DFT results

Ba2Ag2PBi (space group P-6m2), (11-20) surface, 9.4 Å film by DFT (PBEsol) -> electron affinity (EA) 3.08 eV
In3P2Sb (space group #21) by r2SCAN meta-GGA -> enthalpy of formation -0.28 eV atom⁻¹
ordered Si0.5Sn0.5 (space group #160), neutral missing Sn atom (v_Sn) (next to 1 Si and 3 Sn), 32-atom cell, Si-rich growth conditions by PET-OMAD-S (machine-learned potential) -> ΔE_f 0.96 eV
In2O3 (space group Pbcn), (100) surface, 8.0 Å film by PET-OMat-S (machine-learned potential) -> specific surface energy 0.98 J m-2
TiSiC2 (space group P3m1), Bi substituting for Ti (site 3 of 3), 1 in 9 by LAK (remark: doubtful: it includes the strain energy of another functional's geometry) -> substitution energy E_sub 4.98 eV
ordered InSe0.5S0.5 (space group #8), two-dimensional crystal, 2L by PBE+D3(BJ) -> average nearest-neighbour interatomic distance 2.573 angstrom, vertical distance between the top and bottom atoms 13.70 angstrom, mean interlayer spacing ⟨d⟩ 8.215 angstrom
Re2N (space group #194), C-on-N substitution (C_N), on 1 of 8 sublattice sites by SevenNet-l3i5 (machine-learned potential) -> substitution energy E_sub 0.09 eV
CdBrI, S-on-Br substitution (S_Br) in a sheet, at an equibiaxial in-plane strain of -0.8%, 1 of every 12 replaced by PBEsol+D3 (remark: doubtful) -> work function 6.59 eV
Ga5Al3N3As5 (space group #156) by PBE+D2 -> DOS within ~0.4 eV of E_F 0.067 states/eV per atom
RhPtO4 (space group Cmmm), (010) surface, 6.4 Å film by DFT (PBEsol) -> specific surface energy 1.13 J m-2
Pt4S2Se3Te3 (space group #156) by PBE+D3(BJ) (remark: doubtful: it relaxed to a cell whose proportions differ from the given one's by over 8%) -> enthalpy of formation -0.36 eV atom⁻¹
SnSi2Ge3 (space group #156) by DFT (PBEsol) -> unit-cell edge length a 4.055 angstrom, c 9.966 angstrom
YTaO4 (yttrium tantalate) (space group #4) by MACE-MPA-0 (machine-learned potential) -> bulk modulus B_0 157 GPa
KMo3S3 (space group #176), (0001) facet, film thickness 4.4 Å by DFT (PBE) -> electron affinity (EA) 3.93 eV
Ti7NbC4 (space group #160) by GFN1-xTB (tight binding) -> Voigt–Reuss–Hill shear modulus 89.20 GPa, E_VRH 233.0 GPa, C11 316.2 GPa, C12 143.9 GPa, C13 134.9 GPa, C33 342.5 GPa
Ta5Nb (space group P2/m) by r2SCAN meta-GGA -> DOS within ~0.2 eV of E_F 1.226 states/eV per atom
Na2Zn2SiSe (space group #99) by DFT (PBEsol) (remark: doubtful: the gap is so narrow that the bands may be inverted) -> harmonic mean of the directional hole effective masses 0.238 m₀
scheelite-type strontium molybdate, neutral missing Sr atom (v_Sr), 24-atom host supercell by PW91 -> total spin moment m_s of the cell 2 μ_B, maximum spin magnetic moment on a single atom 0.471 μ_B
Ga2AlP2Sb (space group #119), (100) facet, film thickness 6.1 Å by r2SCAN+D3(BJ) -> ionization potential (IP) 4.93 eV
Ti2N2ClBr (space group Pmm2), sheet, 1 layer by PBE+D3(BJ) -> average nearest-neighbour interatomic distance 2.175 angstrom, vertical distance between the top and bottom atoms 5.352 angstrom, unit-cell edge length a 3.299 angstrom, lattice parameter b 3.922 angstrom
Al3P2As (space group #156), Sb-on-As substitution (Sb_As), on 1 of 4 sublattice sites by DFT (PBEsol) (remark: doubtful: it includes the strain energy of another functional's geometry) -> substitution energy E_sub 1.10 eV
Ti2NbAl8 (space group #8) by r2SCAN+rVV10 (remark: doubtful: it includes the strain energy of another functional's geometry) -> alloy formation enthalpy from the C2/m parent compounds Nb3Al8 and Ti3Al8 -6.008 meV per atom
Ga2TeSe (space group R3m), sheet, 1 layer by PET-MAD-S 1.6+D3(BJ) (machine-learned potential) -> cleavage energy E_cl 0.30 J m-2
Ge3CSi6 (space group Cm) by SevenNet-0 (machine-learned potential) -> atomic volume 19.1 Å³ per atom